Computed values

ScTiO3 (R-3, no. 148); r2SCAN+U (remark: has imaginary modes); most imaginary phonon frequency: -469 1/cm; frequency of the highest phonon mode: 704 1/cm; frequency of the highest longitudinal optical (LO) mode at the Γ point: 704 1/cm
MgSb2O6 (P42/mnm), at 300 K; r2SCAN; phonon frequency below which 50% of the heat is carried: 86 1/cm; phonon frequency below which 90% of the heat is carried: 194 1/cm